Calculated properties

Q: What does r2SCAN meta-GGA give for Bi1 Ir2 Sb1 Ti2 (#6)?
A: The V/N is 19.9 A^3/atom.

Task: estimate the r²SCAN+rVV10 result for SbAsTe3 (Pnma).
Answer: effective hole mass parallel to a 0.12 mₑ, hole effective mass along [010] 0.36 mₑ and c-axis hole effective mass 0.37 mₑ

Task: estimate the r2SCAN meta-GGA result for B6 La5 Mn2 (#166).
Answer: mean atoms-in-molecules (AIM) charge on La 0.72 e, mean atoms-in-molecules (AIM) charge on Mn -0.02 e and mean atoms-in-molecules (AIM) charge on B -0.59 e

Task: estimate the r2SCAN meta-GGA result for VNi4Pt4 (I4/mmm).
Answer: V magnetic moment -0.38 μ_B, Ni magnetic moment 0.63 μ_B and Pt magnetic moment 0.16 μ_B

Task: estimate the r2SCAN meta-GGA result for ZrPO4 (Cm).
Answer: shortest P–O distance 1.51 Å and shortest Zr–O distance 1.91 Å

Task: estimate the r2SCAN meta-GGA result for In2 Li1 Rh1 (#225).
Answer: shear modulus 41.2 GPa, Young's modulus 109 GPa, Poisson's ratio (μ) 0.32, D_calc 8.35 g/cm3, bulk modulus −V(∂P/∂V) 104 GPa and universal anisotropy 2.6

Q: What does r2SCAN meta-GGA give for Au4 Ba2 In1 Sn3 (#115)?
A: The V_zz at the Ba nucleus is 2.80 ×10²¹ V/m², the η_Q(Ba) is 0.40, the Ba quadrupolar coupling constant C_Q (absolute value) is 16.0 MHz, the highest zero-field quadrupole resonance frequency of the Ba nuclei is 8.18 MHz, the V_zz at the In nucleus is -6.16 ×10²¹ V/m² and the η_Q(In) is 0.00.

Task: estimate the r2SCAN meta-GGA result for Fe1 Ge1 Ir4 Zn2 (#123).
Answer: net magnetic moment μ 0.56 μB per atom

Q: What does r2SCAN meta-GGA give for Ca1 O2 Zn1 (#62)?
A: The electron effective mass along [010] is 0.34 mₑ, the electron effective mass along the a axis is 0.37 mₑ and the conduction-band effective mass along c is 0.43 mₑ.

Q: What does r2SCAN meta-GGA give for Au3 Cu2 Pt2 (#2)?
A: The elastic modulus c45 is 10.8 GPa, the elastic modulus c46 is 6.5 GPa and the elastic modulus c56 is 4.1 GPa.

Task: estimate the r2SCAN meta-GGA result for B1 Ca1 Ga2 Ru2 (#123).
Answer: spectral reflectance R(λ) at 450 nm 40 %, spectral reflectance R(λ) at 550 nm 41 %, spectral reflectance R(λ) at 633 nm 40 % and spectral reflectance R(λ) at 650 nm 40 %

Task: estimate the r2SCAN meta-GGA result for Sr2MgAu2Zn (Ibam).
Answer: elastic modulus c11 59.8 GPa, elastic modulus c12 38.8 GPa, elastic modulus c13 39.3 GPa, elastic modulus c22 57.0 GPa, elastic modulus c23 40.4 GPa and elastic modulus c33 56.9 GPa